| compound | symmetry | experiment | theory | result |
|---|---|---|---|---|
| Cs₂Tl₂CaCl₆ | C2/m | - | hybrid DFT (HSE06) | calculated least direct gap 4.90 eV; calculated band gap with spin-orbit coupling 4.56 eV; calculated least direct gap with spin-orbit coupling 4.63 eV |
| Ti₂SbP | P6₃/mmc | - | DFT (r2SCAN) | mean Bader basin volume (Ti) 10.5 Å³; mean Bader basin volume (Sb) 28.8 Å³; mean Bader basin volume (P) 22.3 Å³ |
| PbPdF₄ | I4/mcm | - | DFT (r2SCAN) | bulk over shear modulus 4.19; longitudinal sound speed 3.80 km/s; transverse sound speed 1.62 km/s; mean sound speed 1.83 km/s; Debye temperature 217 K; minimum lattice thermal conductivity 0.63 W/(m K) |
| Zr₄SnGe | P4/mcc | - | DFT (r2SCAN) | electrons per atom (filled shells, Zr 4d) 3.1; band centre from the Fermi level (filled shells, Zr 4d) -1.33 eV; electrons per atom (filled shells, Sn 5s) 1.3; band centre from the Fermi level (filled shells, Sn 5s) -8.01 eV; electrons per atom (filled shells, Sn 5p) 3.0; band centre from the Fermi level (filled shells, Sn 5p) -2.90 eV |
| CaMo(PO₄)₂ | C2/m | - | r²SCAN+U | energy above hull 5 meV/atom; density 3.59 g/cm³ |
| SrMgSn2Se4 | P2/m | - | r²SCAN+rVV10 shifted to the HSE06 gap | refractive index at 589 nm (along b) 3.60; refractive index at 589 nm (at 8° from c) 3.61; refractive index at 589 nm (nearly perpendicular to the bc plane) 3.83 |
| MgZnAl2 | I4/mmm | - | DFT (r2SCAN) | interband ε2 (0.5 eV) 67; interband ε2 (0.75 eV) 67; interband ε2 (1 eV) 40; interband ε2 (1.25 eV) 36; interband ε2 (1.5 eV) 27; interband ε2 (2 eV) 39 |
| MgNi₂Al₉ | I4₁/amd | - | DFT (r2SCAN) | width of hyperbolic range 0.00 eV; mean interband ε2 from 800 to 2500 nm 88 |
| LaYZr2O7 | Imma | - | DFT (r2SCAN) | nearest neighbours (Zr–O) 2.09 Å; nearest neighbours (Y–O) 2.24 Å; nearest neighbours (La–O) 2.38 Å |
| YNb₂Si₂ | I4/mmm | - | DFT (r2SCAN) | elastic constant (C11) 161 GPa; elastic constant (C12) 149 GPa; elastic constant (C13) 85.2 GPa; elastic constant (C33) 288 GPa; elastic constant (C44) 94.7 GPa; elastic constant (C66) 98.5 GPa |
| SnS₂ | Ibam | SnS2 (phase not stated): band gap = 2.18 eV (bulk) | hybrid DFT (HSE06) | calculated band gap 3.03 eV |
| Mn₂RuIr₆ | P1̄ | - | DFT (r2SCAN) | resistivity times mean free path along worst axis 18.7 ×10⁻¹⁶ Ω m² |